Calculated properties

Q: What does r²SCAN+rVV10 give for Ag2GeTe2Se (Cmc21)?
A: The bulk elastic modulus is 48 GPa.

Q: What does DFT-HSE06 give for kesterite CZTSe (I-4)?
A: The computed minimum direct band gap is 0.88 eV, the computed energy gap including spin-orbit interaction is 0.81 eV, the theoretical density is 5.54 g/cm3 and the E_compound − E_competing phases is -13 meV atom⁻¹.
In experiments on it, the band gap is 1.0 eV (direct), the band gap is 1.0 eV (kesterite, approximate value) and the density is 5.67 g/cm³.

Q: What does DFT-r2SCAN give for ThNd5Sb6 (C2/m)?
A: The unscreened plasma frequency ωp from the r²SCAN functional is 2.92 eV, the electrical resistivity of a square nanowire 8 nm wide at 300 K (r2SCAN) is 77.5 micro-ohm cm, the r2SCAN electron-phonon resistivity at 77 K in the Ziman approximation is 4.41 micro-ohm cm, the Drude relaxation time at 300 K (r2SCAN) is 23.6 fs, the phonon-limited temperature coefficient of resistivity α (r2SCAN, 300 K) is 0.351 % per K and the resistivity anisotropy ρ_max/ρ_min is 1.04.

Q: What does DFT-r2SCAN give for the (102) surface of Cd4O3Se (I-42m)?
A: The ionization energy is 5.85 eV.

Task: estimate the linear response in r²SCAN result for Sc3SiS2 (Immm).
Answer: electron-phonon coupling parameter λel-ph 0.23

Task: estimate the r²SCAN+U result for Cu2Ba4O7 (C2/m).
Answer: enthalpy of formation -2.03 eV per atom

Task: estimate the DFT-r2SCAN result for rhodium monoboride (RhB) (P-6m2).
Answer: computed VBM–CBM gap 0.00 eV

Q: What does r²SCAN+U, harmonic give for RhNiTeO6 (P4_2nm)?
A: The softest zone-centre optic mode frequency (r²SCAN+U, negative when imaginary) is 115 1/cm, the r2SCAN+U maximum zone-center phonon frequency without the nonanalytic correction is 735 1/cm, the wavenumber of the softest cell-doubling mode from r²SCAN+U (negative when imaginary) is 65 1/cm, the r2SCAN+U most negative phonon frequency (0 if no imaginary modes) is 0 1/cm, the maximum phonon frequency (r2SCAN+U) is 737 1/cm and the average phonon frequency (r2SCAN+U) is 396 1/cm.

Q: What does DFT-r2SCAN give for a Ga3CoYGe(010) slab (Cmcm) (nonmagnetic calculation)?
A: The work function Φ is 4.18 eV.

Q: What does DFT-r2SCAN give for Mo2ScTlO8 (P-3m1)?
A: The shear modulus of elasticity is 19 GPa and the E is 49 GPa.

Task: estimate the Boltzmann equation in r²SCAN result for ferroelectric LiTaO3 (R3c).
Answer: fractional contribution of intermode tunnelling to κph at T = 300 K from the phonon Boltzmann equation in r2SCAN 6.00 %, κph anisotropy ratio (max/min, 300 K, r2SCAN-BTE) 1.39, lowest directional κL at 300 K (r2SCAN, phonon BTE) 5.93 W m-1 K-1, ⟨Γ/ω⟩ (phonon BTE, r2SCAN, 300 K) 2.60 % and average κL (r2SCAN, 300 K) 6.7 W m-1 K-1
In the lab, it shows a thermal conductivity of 4.2 W/(m K) (single crystal).

Q: What does DFT-r2SCAN give for Ti3Pb2O8 (C2/m)?
A: The shear modulus of elasticity is 38 GPa and the E is 97 GPa.

Task: estimate the DFT-r2SCAN result for Nb8Ru (I4/mmm).
Answer: volume per atom 17.4 A^3/atom

Q: What does DFT-r2SCAN give for an Al3ZnCa(112) slab (I4mm)?
A: The surface energy γ is 1.00 J/m2.

Q: What does DFT-r2SCAN give for V2CuTe4 (C2/m) (remark: the magnetic order is undecided)?
A: The magnetic moment per atom is 0.55 μB per atom.

Task: estimate the derived from AMSET without the carriers' screening of phonons (r²SCAN's bands fitted to HSE06's, with spin-orbit coupling), and from the phonons' Boltzmann equation (r²SCAN) result for ScAlCO (P63mc).
Answer: ZT_max (n-type, T = 600 K, κph scaled from 300 K) 0.0794